{"compound": "orthorhombic Nb2RuIrGe2 (niobium ruthenium iridium germanide)", "space_group": "No. 26", "method": "r2SCAN meta-GGA", "net moment [μB per atom]": 0.00}
{"compound": "LaNiF7", "space_group": "P-1", "method": "r2SCAN meta-GGA", "net moment [μB per atom]": 0.00}
{"compound": "tetragonal intermetallic MgIr2Pt2Zn3", "space_group": "No. 123", "method": "r2SCAN meta-GGA", "net moment [μB per atom]": 0.00}
{"compound": "hexagonal intermetallic Sm5ZnBi3", "space_group": "No. 193", "method": "r2SCAN meta-GGA", "remark": "4f moments left out; the magnetic order is undecided", "net moment [μB per atom]": 0.07}
{"compound": "monoclinic PbNi3O6 (lead nickel oxide)", "space_group": "No. 12", "method": "r²SCAN+rVV10", "net moment [μB per atom]": 0.00}
{"compound": "ThNH", "space_group": "F-43m", "method": "r2SCAN meta-GGA", "net moment [μB per atom]": 0.00}
{"compound": "tetragonal intermetallic TiFe2", "space_group": "No. 139", "method": "r2SCAN meta-GGA", "net moment [μB per atom]": 1.18}
{"compound": "MgMnAs", "space_group": "P4/nmm", "method": "r2SCAN meta-GGA", "net moment [μB per atom]": 0.00}